According to rev-vdW-DF2, an ordered monolayer of the silanetriol C6H8O3Si (O-H* + R-Si(OH)3 → O-Si(OH)2R* + H2O, R = phenyl) on hydroxylated (0001) surface of α-Al$_2$O$_3$ with a bridging OH coverage of 15.3 per nm² (areal density 3.41 nm⁻², 2-molecule supercell) (remark: not checked against measurements; the silanes aren't cross-linked) has a monolayer formation energy per molecule from the uncoated substrate and the vapor (negative values favorable) of -0.48 eV and a grafting energy per unit area from the vapour onto the ungrafted surface (negative = favourable) of -1.6 eV/nm². According to HSE06 at r²SCAN's lattice, a carbon–oxygen defect pair (C$_{i}$–O$_{i}$) in 4H-SiC (P6$_3$mc) (4H host, C1-symmetric defect of net charge 0) has an average C–C bond length over 2 bonds to the defect C of 1.523 angstrom and an O–C bond length at the defect of 1.458 angstrom.